{"formula": "BeCuGaSe3", "sg": "Cm", "case": "(010) facet, 5.7-Å-thick slab", "xc": "r2SCAN", "E_vac − E_VBM [eV]": 5.39}
{"formula": "AcCuF6", "sg": "R-3m", "case": "(11-20) facet, 10.7-Å-thick slab", "xc": "HSE12", "E_vac − E_VBM [eV]": 11.01}
{"formula": "In2SSe2", "case": "point defect As_Se (site 1 of 2) in a sheet, 1 of 8 replaced", "xc": "LDA", "remark": "doubtful", "E_vac − E_VBM [eV]": 5.82}
{"formula": "Cs2SnCl3Br", "sg": "I4mm", "case": "(100) facet, 13.7-Å-thick slab", "xc": "mBEEF", "E_vac − E_VBM [eV]": 4.82}
{"formula": "Ca5ZnO6", "sg": "C2/m", "case": "(010) facet, 5.0-Å-thick slab", "xc": "vdW-DF3-opt2", "E_vac − E_VBM [eV]": 3.33}
{"formula": "Ag2Zn2TeO6", "sg": "C2/m", "case": "(010) surface, 13.8 Å film", "xc": "mBEEF", "E_vac − E_VBM [eV]": 5.25}
{"formula": "CdGeO3", "sg": "C2/c", "case": "(001) facet, 10.5-Å-thick slab", "xc": "PBEsol+D3(BJ)", "E_vac − E_VBM [eV]": 6.57}
{"formula": "PbO2", "sg": "I4/m", "case": "(110) facet, 15.9-Å-thick slab", "xc": "r2SCAN", "E_vac − E_VBM [eV]": 7.94}
{"formula": "Zr4SnSe10", "sg": "C2/m", "case": "two-dimensional (2D) nanosheet, thickness of 2 layers", "xc": "optB88-vdW", "E_vac − E_VBM [eV]": 6.03}
{"formula": "LaSF", "sg": "P-6m2", "case": "(11-20) facet, 4.1-Å-thick slab", "xc": "HSE06", "E_vac − E_VBM [eV]": 7.41}
{"formula": "RhAsTe", "case": "film with its surfaces parallel to the (001) planes, approx. thickness 12 Å, Bi instead of the outermost As", "xc": "r2SCAN", "E_vac − E_VBM [eV]": 4.56}
{"formula": "RbSbTe2", "sg": "R3m", "case": "(11-20) facet, 8.9-Å-thick slab", "xc": "TASK", "E_vac − E_VBM [eV]": 4.03}
{"formula": "lithium azide (LiN3)", "sg": "C2/m", "case": "(010) surface, 8.2 Å film", "xc": "r2SCAN", "E_vac − E_VBM [eV]": 5.98}
{"formula": "MgZn2Te3", "sg": "C2221", "case": "(110) facet, 17.7-Å-thick slab", "xc": "AM05", "E_vac − E_VBM [eV]": 5.51}
{"formula": "InAlS3", "sg": "C2/m", "case": "sheet, 1 layer", "xc": "r2SCAN+D3(BJ)", "E_vac − E_VBM [eV]": 7.21}
{"formula": "CsHIF7", "sg": "P-1", "case": "(010) facet, 15.5-Å-thick slab", "xc": "HSE06", "E_vac − E_VBM [eV]": 9.12}
{"formula": "Ba2HfO4", "sg": "I4/mmm", "case": "(001) facet, 20.0-Å-thick slab", "xc": "LDA", "E_vac − E_VBM [eV]": 3.44}
{"formula": "Sn2PtS6", "sg": "R-3", "case": "two-dimensional (2D) nanosheet, 1L nanosheet", "xc": "sX-LDA", "E_vac − E_VBM [eV]": 7.38}
{"formula": "ZrSnS4", "sg": "C2/m", "case": "two-dimensional (2D) nanosheet, 1L nanosheet", "xc": "r2SCAN+rVV10", "E_vac − E_VBM [eV]": 6.97}
{"formula": "YTaN2O", "sg": "Pnma", "case": "(100) facet, 11.4-Å-thick slab", "xc": "r2SCAN", "E_vac − E_VBM [eV]": 5.63}
{"formula": "CsInBr2", "sg": "C2/c", "case": "(001) facet, 6.7-Å-thick slab", "xc": "mTASK", "E_vac − E_VBM [eV]": 4.55}
{"formula": "MgZnO2", "sg": "Pmma", "case": "(100) facet, 10.6-Å-thick slab", "xc": "HSE06", "E_vac − E_VBM [eV]": 6.05}
{"formula": "TlHfS2Cl", "sg": "P21/m", "case": "(010) surface, 12.8 Å film", "xc": "MS1", "E_vac − E_VBM [eV]": 5.78}
{"formula": "NaF3", "sg": "R-3m", "case": "(11-20) surface, 3.7 Å film", "xc": "PBEsol", "E_vac − E_VBM [eV]": 8.45}
{"formula": "Mg2SeI2", "sg": "P-3m1", "case": "sheet, 2 layers", "xc": "r2SCAN", "E_vac − E_VBM [eV]": 6.42}
{"formula": "Ba2SiO4", "sg": "P21/m", "case": "(010) facet, 11.4-Å-thick slab", "xc": "r2SCAN", "E_vac − E_VBM [eV]": 5.38}
{"formula": "Mo4TeSe2S5", "case": "two-dimensional (2D) nanosheet", "xc": "LDA", "remark": "doubtful", "E_vac − E_VBM [eV]": 5.67}
{"formula": "SnGeO3", "sg": "P21/c", "case": "two-dimensional (2D) nanosheet, thickness of 2 layers", "xc": "vdW-DF3-opt2", "E_vac − E_VBM [eV]": 6.11}
{"formula": "Na5GaGe2", "sg": "P21/m", "case": "(100) facet, 11.1-Å-thick slab", "xc": "r2SCAN", "E_vac − E_VBM [eV]": 2.49}
{"formula": "CoSnF6", "sg": "R-3", "case": "(10-10) facet, 6.0-Å-thick slab", "xc": "HSE06", "E_vac − E_VBM [eV]": 8.94}
{"formula": "ZnIn2S4", "sg": "R3m", "case": "sheet, 1 layer", "xc": "r2SCAN+D4", "remark": "doubtful", "E_vac − E_VBM [eV]": 4.08}
{"formula": "K2TeBr4I2", "sg": "C2/m", "case": "(001) facet, 19.3-Å-thick slab", "xc": "HSE06", "E_vac − E_VBM [eV]": 6.40}